crystal; system; method; remark; result
non-crystalline In-Zn oxide of metal composition In:Zn = 1:2; Zn atom (bonded to 4 O at 1.88 to 2.06 Å), melt-quench model no. 4, without defects; HSE06 on r2SCAN geometries; "such values missed their lab check; a learned potential made the glass"; quadrupole coupling C_Q of ⁶⁷Zn -18.8 MHz
amorphous Ga-Zn oxide (Ga:Zn = 1:5); Zn atom (bonded to 4 O at 1.94 to 2.00 Å) (the 2nd highest in coupling of 3 such), defect-free, quenched sample 7; DFT (r2SCAN); "such values missed their lab check; a learned potential made the glass"; "quadrupole coupling C_Q of ⁶⁷Zn 8.8 MHz; field-gradient asymmetry η 0.53"
amorphous In-Ga-Zn oxide (In:Ga:Zn = 2:1:3); "Zn atom (bonded to 4 O; 3.53 Å from the defect) at an O vacancy holding two H (charge 0; as two H on metals; the missing O was bonded to 4 In; nearest metals In at 2.2 Å, In at 2.3 Å, In at 2.4 Å, In at 2.8 Å and Zn at 3.0 Å)"; LAK on r2SCAN geometries; "such values missed their lab check; a learned potential made the glass"; quadrupole coupling C_Q of ⁶⁷Zn 10.5 MHz
non-crystalline Ga-Zn oxide of metal composition Ga:Zn = 1:1; "Zn atom (bonded to 5 O; to 4 O without the defect; 2.55 Å from the defect) at an O vacancy (charge +2; the missing O was bonded to 4 Zn; nearest metals Zn at 1.8 Å, Zn at 2.1 Å, Zn at 2.4 Å, Zn at 2.5 Å and Ga at 3.0 Å)"; HSE06 on r2SCAN geometries; "such values missed their lab check; a learned potential made the glass; the sign means little, as η is near 1"; quadrupole coupling C_Q of ⁶⁷Zn 17.8 MHz
amorphous In-Zn oxide (In:Zn = 1:5); "Zn atom (bonded to 4 O; to 3 O without the defect; 3.40 Å from the defect) at interstitial H (charge -1; as H on metal; nearest metals Zn at 1.7 Å, Zn at 1.7 Å, Zn at 1.7 Å, Zn at 3.3 Å and Zn at 3.4 Å)"; DFT (r2SCAN); "such values missed their lab check; a learned potential made the glass; usually not the lowest form at this charge; the sign means little, as η is near 1"; "quadrupole coupling C_Q of ⁶⁷Zn -12.5 MHz; field-gradient asymmetry η 0.90"
amorphous Ga-Zn oxide (Ga:Zn = 1:2); "Zn atom (bonded to 3 O and 1 H; to 4 O without the defect; 2.12 Å from the defect) at an O vacancy holding one H (charge +1; as H on metal; the missing O was bonded to 1 Ga and 3 Zn; nearest metals Ga at 1.7 Å, Zn at 2.2 Å, Zn at 2.3 Å, Zn at 2.6 Å and Zn at 3.4 Å)"; HSE06 on r2SCAN geometries; "such values missed their lab check; a learned potential made the glass"; quadrupole coupling C_Q of ⁶⁷Zn 43.1 MHz
non-crystalline In-Zn oxide of metal composition In:Zn = 1:3; Zn atom (bonded to 4 O at 1.94 to 2.02 Å), melt-quench model no. 6, without defects; DFT (r2SCAN); "such values missed their lab check; a learned potential made the glass"; "quadrupole coupling C_Q of ⁶⁷Zn -13.0 MHz; field-gradient asymmetry η 0.40"
amorphous Ga-Zn oxide (Ga:Zn = 5:1); "Zn atom (bonded to 4 O; to 3 O without the defect; 2.54 Å from the defect) at interstitial H (charge -1; as a hydroxyl; nearest metals Ga at 2.4 Å, Zn at 2.5 Å, Zn at 2.5 Å, Ga at 2.6 Å and Ga at 2.7 Å)"; LAK on r2SCAN geometries; "such values missed their lab check; a learned potential made the glass; metals trap two of the electrons; includes a lasting rearrangement of the glass"; quadrupole coupling C_Q of ⁶⁷Zn 30.7 MHz
non-crystalline Ga-Zn oxide of metal composition Ga:Zn = 2:1; Zn atom (bonded to 5 O at 1.87 to 2.40 Å), melt-quench model no. 3, without defects; HSE06 on r2SCAN geometries; "such values missed their lab check; a learned potential made the glass"; quadrupole coupling C_Q of ⁶⁷Zn -28.5 MHz
amorphous oxide with a metal composition of In:Ga:Zn = 5:1:6; "Zn atom (bonded to 4 O; 3.70 Å from the defect) at an O vacancy with one H 2.7 Å away (charge -1; as H on metal; the missing O was bonded to 1 In and 3 Zn; the metals nearest to the vacant site are Zn at 1.6 Å, Zn at 1.8 Å, In at 2.0 Å, Zn at 2.2 Å and Zn at 3.1 Å)"; LAK on r2SCAN geometries; "such values missed their lab check; a learned potential made the glass; it may ionize in a larger cell; metals trap two of the electrons, and in HSE06 such forms are almost never as stable as charge +1; the sign means little, as η is near 1"; quadrupole coupling C_Q of ⁶⁷Zn -18.7 MHz
non-crystalline In-Zn oxide of metal composition In:Zn = 2:1; "Zn atom (bonded to 4 O; 2.37 Å from the defect) at interstitial H (charge -1; as a hydroxyl; nearest metals Zn at 2.4 Å, Zn at 2.7 Å, Zn at 2.7 Å, In at 2.8 Å and In at 2.9 Å)"; DFT (r2SCAN); "such values missed their lab check; a learned potential made the glass; it may ionize in a larger cell; metals trap two of the electrons, and in HSE06 such forms are almost never as stable as charge +1; includes a lasting rearrangement of the glass"; "quadrupole coupling C_Q of ⁶⁷Zn -23.0 MHz; field-gradient asymmetry η 0.32"
amorphous In-Ga-Zn oxide (In:Ga:Zn = 1:3:6); "Zn atom (bonded to 4 O; 2.65 Å from the defect) at interstitial H (charge +1; as a hydroxyl; nearest metals Zn at 2.4 Å, Zn at 2.4 Å, Zn at 2.6 Å, Ga at 2.8 Å and Zn at 2.8 Å)"; LAK on r2SCAN geometries; "such values missed their lab check; a learned potential made the glass; includes a lasting rearrangement of the glass"; quadrupole coupling C_Q of ⁶⁷Zn -18.4 MHz